{"formula": "hexagonal TiMoN2", "sg": "No. 194", "case": "at p = 16 GPa", "xc": "SevenNet-l3i5 (machine-learned potential)", "cell volume per atom [Å3/atom]": 9}
{"formula": "orthorhombic Cd3TeS2", "sg": "No. 36", "case": "under uniaxial strain of +1.2% in the [100] direction", "xc": "PBEsol", "cell volume per atom [Å3/atom]": 28}
{"formula": "monoclinic CdHg2S3", "sg": "No. 5", "xc": "PBEsol", "cell volume per atom [Å3/atom]": 23}
{"formula": "tetragonal LaBiAl2O6", "sg": "No. 132", "case": "at p = 4 GPa", "xc": "PET-OMAD-S (machine-learned potential)", "cell volume per atom [Å3/atom]": 11}